DFT results

r2SCAN gives a dilute Cu solute in L12 TiPt3 (Pm-3m) (remark: it replaces Ti; with a chemical potential of -3.2 eV for the replaced atom) a heat of solution from its element of -1.30 eV.
r2SCAN with HSE06 band edges gives a N-site vacancy (v_N) in Ba2VN3 (#64) (site 8f at 0 0.1 0.37) (remark: further charges may be stable) a zero phonon line (electron capture at charge +2) of 1.45 eV, a relaxation energy (electron capture at charge +2) of 0.32 eV, a mean phonon energy (electron capture at charge +2) of 69 meV, a lower bound on the Huang Rhys factor (electron capture at charge +2) of 4.7, a classical barrier to nonradiative capture (electron capture at charge +2) of 0.97 eV and an emission peak if radiative (electron capture at charge +2) of 1.12 eV.
r2SCAN+rVV10 gives ordered InAs0.875P0.125(100) surface (#216) (outermost layer a half layer of In, subsurface As3P and, on the other side, outermost layer a half layer of In, subsurface 4 As) a mean surface energy of 0.89 J/m² and a mean tensile surface stress averaged over directions of 0.3 N/m.
r2SCAN gives MnCo4Ga5(001) surface (#123) (outermost layer a half layer of Mn, subsurface Ga) a surface energy of 1.48 J/m2.
r2SCAN with HSE06 band edges gives N on O's site in Ba3Sn2O7 (I4/mmm) (site 8g at 0 0.5 0.1) a transition level above valence band (+1/0) of 1.24 eV, a transition level below conduction band (+1/0) of 2.30 eV, a transition level above valence band (0/-1) of 2.33 eV and a transition level below conduction band (0/-1) of 1.21 eV.
r2SCAN gives LiAlCl4(010) surface (#14) (outermost layer Li, subsurface Cl) an outer atoms move out from slab middle (Li) of -0.60 Å.
r2SCAN+rVV10 gives Ni(O2)2F2(110) surface (#29) (outermost layer O, subsurface O and O) a moment within spheres of topmost atoms (O) of 0.48 μB and a moment within spheres of topmost atoms (Ni) of 1.40 μB.
r2SCAN+rVV10 gives LaCoSi(001) surface (#129) (outermost layer La, subsurface Si) a tensile surface stress averaged over directions of 1.0 N/m.